Relaxed structures from a DFT study of the etch step (*O)SiF3 + F(g) → *O• + SiF4(g) (F• breaking the last Si-O back bond, from the Si side; once the site has reacted with 2 HF) on α-cristobalite SiO2(101) with 4.9 F per nm²

They can include metastable forms and reference structures, such as a clean host or a free molecule. Learned potentials proposed many of the starting structures, and made any amorphous part.

A slab (F11H10O56Si32, net moment 1 μB), relaxed in r2SCAN+rVV10 with the first 40 atoms held:
109
Lattice="12.8567 0 0 -2.0524 12.6918 0 0 0 25" pbc="T T F"
H 7.08 2.814 6
H 3.353 5.987 6
H -0.375 9.16 6
H 8.755 12.333 6
H 1.73 0.184 6.474
H 10.859 3.357 6.474
H 7.132 6.53 6.474
H 3.405 9.703 6.474
O 5.86 1.102 7.332
O 2.133 4.275 7.332
O 11.262 7.448 7.332
O 7.535 10.621 7.332
Si 6.589 2.542 7.355
Si 2.862 5.715 7.355
Si -0.866 8.888 7.355
Si 8.264 12.061 7.355
Si 2.254 0.295 7.843
O 9.267 0.518 7.774
Si 11.383 3.467 7.843
O 5.539 3.691 7.774
Si 7.656 6.64 7.843
O 1.812 6.864 7.774
Si 3.929 9.813 7.843
O 10.941 10.037 7.774
O 0 2.816 7.898
O 9.129 5.989 7.898
O 5.402 9.162 7.898
O 1.675 12.335 7.898
Si 5.232 0.017 8.345
O 2.383 1.84 8.29
Si 1.505 3.19 8.345
O 11.512 5.013 8.29
Si 10.634 6.363 8.345
O 7.785 8.186 8.29
Si 6.907 9.536 8.345
O 4.058 11.358 8.29
O 7.806 2.577 8.414
O 4.078 5.75 8.414
O 0.351 8.923 8.414
O 9.481 12.096 8.414
Si 9.1 1.714 8.849
Si 5.376 4.891 8.848
Si 1.65 8.066 8.844
Si 10.78 11.238 8.844
O 10.406 2.669 8.867
O 6.682 5.844 8.865
O 2.954 9.018 8.865
O -0.776 12.195 8.865
O 5.247 0.654 9.827
O 1.551 3.85 9.819
O 10.664 7.003 9.829
O 6.93 10.18 9.825
O 8.905 1.108 10.341
O 5.18 4.3 10.336
O 1.452 7.475 10.331
O 10.588 10.645 10.331
Si 4.686 0.386 11.319
O 0.309 2.134 11.309
Si 1.02 3.585 11.316
O 9.346 5.346 11.343
Si 10.119 6.763 11.328
O 5.79 8.305 11.256
Si 6.364 9.822 11.29
O 1.913 11.625 11.315
O 5.179 10.871 11.635
O 3.568 1.495 11.71
O -0.047 4.72 11.728
O 9.097 7.94 11.737
O 11.062 0.644 11.824
Si 9.593 1.307 11.787
Si 5.798 4.389 11.83
Si 2.084 7.629 11.813
Si -1.651 10.802 11.817
O 7.285 3.763 11.859
O 3.559 6.974 11.855
O -0.195 10.112 11.899
O 9.72 2.874 12.135
H 6.748 0.277 12.16
O 2.225 9.181 12.236
O -1.457 12.36 12.208
Si 12.564 1 12.268
Si 8.782 4.172 12.285
O 5.913 5.922 12.324
Si 5.078 7.29 12.283
Si 1.316 10.509 12.304
O 5.857 0.543 12.414
O 2.235 3.636 12.373
O 11.349 6.785 12.374
O 7.561 9.957 12.373
H 4.812 10.812 12.525
Si 3.487 2.701 12.781
O 4.836 3.572 12.822
Si -0.209 5.929 12.789
O 1.106 6.854 12.832
Si 8.888 9.142 12.797
O 10.183 10.096 12.839
O 8.678 0.535 12.882
F 5.095 7.965 13.707
F 12.594 1.556 13.753
F 8.814 4.662 13.777
F 1.347 11.064 13.775
F 3.235 2.126 14.216
F -0.427 5.341 14.224
F 8.676 8.552 14.232
Si 6.684 12.544 14.333
F 5.549 11.458 14.396
F 8.05 11.832 14.599
F 10.639 1.9 14.774
F 8.447 0.897 15.459
